DFT (PBEsol) gives a neutral Co-on-Ni antisite defect in Al₅Co₅Ni₂ (C2) (36-atom simulation cell) a mean outward displacement of first-shell atoms from the defect site of -0.003 Å and a maximum atomic displacement in the host lattice of 0.046 Å. r2SCAN meta-GGA gives a neutral Pt-on-Nb antisite defect (site 2 of 6) in Nb₁₄PtRu (Cmmm) (32-atom simulation cell) a mean outward displacement of first-shell atoms from the defect site of 0.003 Å and a maximum atomic displacement in the host lattice of 0.027 Å. DFT (PBEsol) gives the neutral Te vacancy (site 5 of 5) in Pb₄Se₂Sn₃Te₅ (Cm) (42-atom simulation cell) a mean outward displacement of first-shell atoms from the defect site of -0.147 Å and a maximum atomic displacement in the host lattice of 0.345 Å. r2SCAN meta-GGA gives the neutral O vacancy in InNOZn (Pmc2₁) (32-atom simulation cell) a mean outward displacement of first-shell atoms from the defect site of -0.050 Å and a maximum atomic displacement in the host lattice of 0.237 Å.